Computed values

Formula & Space group & Case & Functional & Remark & Harmonic mean of the directional hole effective masses [mₑ] \\
\hline
CdRbF$_3$ & Pm-3m, cubic & (110)-plane biaxial strain: -1.5% & r2SCAN meta-GGA & doubtful & 1.014 \\
Zr$_2$PbBaO$_6$ & P4/mmm, tetragonal & - & GGA-PBE & doubtful & 1.622 \\